Simulation summary

compound & symmetry & case & theory & remark & result \\
\hline
L10 AuAg & - & ε_[100] = +1.5%, uniaxial & EAM (force field) & without LO-TO splitting & highest-frequency Γ mode without LO–TO splitting 157 cm^-1 \\
AlB7P8 & P-6m2 & at 2 GPa & PBE+D3(BJ) & - & volume change -5.286 % \\